DFT (LDA) run on CoFe₆, film with its surfaces parallel to the (112̄0) planes, around 10 Å thick, {321} surface in the parent cubic setting finished: work function = 4.4 eV
rev-vdW-DF2 run on MnP-type PdSi (110) surface (#62), thickness t = 8.7 Å finished: work function = 4.8 eV
DFT (LDA) run on AgYMg₄ (001) surface (#51), thickness t = 15.3 Å finished: work function = 2.9 eV
DFT (PBEsol) run on ZrSc₃, film with its surfaces parallel to the (0001) planes, ~8 Å thick, outermost Sc replaced by Y finished: work function = 3.7 eV
DFT (r2SCAN) run on Bi₃Au₂ (0001) surface (#194), thickness t = 20.0 Å finished: work function = 4.2 eV
DFT (r2SCAN) run on In₂Ag₄Au₃ (100) surface (#12), thickness t = 8.8 Å finished: work function = 4.2 eV
hybrid DFT (HSE06) run on AuCuIn (I4mm), (110) surface, 9.6 Å film (remark: doubtful) finished: work function = 4.5 eV
DFT (PBEsol) run on CuSbSe (010) surface (#62), thickness t = 8.2 Å finished: work function = 4.8 eV
DFT (PBEsol) run on Nb₂Ta₅ (101) surface (#139), thickness t = 9.7 Å finished: work function = 3.8 eV
hybrid DFT (HSE06) run on Pt₄Sc₅Mg (110) surface (#123), thickness t = 9.4 Å finished: work function = 3.7 eV
DFT (LDA) run on CuTiGeSi (100) surface (#129), thickness t = 9.0 Å finished: work function = 4.8 eV
SOGGA run on Nb₈Ta₃ (001) surface (#12), thickness t = 12.4 Å finished: work function = 3.8 eV